NaLi3TiS4 in P-43m
functional: r2SCAN meta-GGA
valence-band separation E$_{v1}$ − E$_{v2}$: 0.00 eV

Mg$_{2}$RhIn$_{2}$ in I4$_{1}$/amd, No. 141
functional: r2SCAN meta-GGA
electron occupation of the 4d subshell per rhodium atom: 8.8
occupied Rh 4d band centre relative to E$_{F}$: -2.25 eV
electron occupation of the 5s subshell per indium atom: 1.3
occupied In 5s band centre relative to E$_{F}$: -5.81 eV
electron occupation of the 5p subshell per indium atom: 2.5
occupied In 5p band centre relative to E$_{F}$: -2.99 eV

Sr$_{3}$BiGaO$_{6}$ in P2$_{1}$/c, No. 14
functional: r2SCAN meta-GGA
energy above hull (E$_{hull}$): 0.0 meV per atom
cohesive energy of the solid: 4.99 eV per atom
theoretical density: 6.26 g/cm^3
formation enthalpy with spin-orbit coupling: -2.450 eV per atom

BaLaS$_{2}$F in P4/nmm, No. 129
functional: HSE06 hybrid DFT
calculated electronic band gap: 1.24 eV